DFT results

When SnSi (P21) is calculated with MACE-MPA-0 (machine-learned potential), the E_form is 0.24 eV/atom. When tetragonal ZrRb2Cl4Br2 (I4/m, No. 87) is calculated with PBEsol, the E_form is -1.96 eV/atom. When tetragonal TiCo2Pt intermetallic (P4/mmm, No. 123) is calculated with HSE06 (remark: doubtful: a missing or small moment may come from starting with too little spin, or none), the E_form is -0.25 eV/atom. When triclinic Zn4Hg4SeSTe6 (P1, No. 1) is calculated with N12, the E_form is -0.27 eV/atom. When La2FeCoO6 (R-3) is calculated with MS1 (remark: doubtful: it includes the strain energy of another functional's geometry), the E_form is -2.61 eV/atom. When orthorhombic SnAu2S2Te (Cmc2_1, No. 36) is calculated with PBEsol, the E_form is -0.08 eV/atom. We ran r2SCAN on tetragonal ZrRhAg2 intermetallic (I4/mmm, No. 139) and found that its E_form is -0.36 eV/atom. When orthorhombic tungsten germanide (WGe2) (Pnma, No. 62) is calculated with BEEF-vdW (remark: doubtful: it includes the strain energy of another functional's geometry), the E_form is 0.11 eV/atom. We ran HSE06 on rhombohedral Hg3Cd2S2Te3 (R3m, No. 160) (remark: doubtful: it includes the strain energy of another functional's geometry) and found that its E_form is -0.38 eV/atom. When rhombohedral SrGeF6 (R-3m, No. 166) is calculated with PBEsol, the E_form is -3.07 eV/atom. We ran r2SCAN on cubic AuAg3In8 intermetallic (Pm-3m, No. 221) and found that its E_form is -0.12 eV/atom. When orthorhombic cesium gold telluride (CsAuTe) (Pmma, No. 51) is calculated with HSE06, the E_form is -0.81 eV/atom.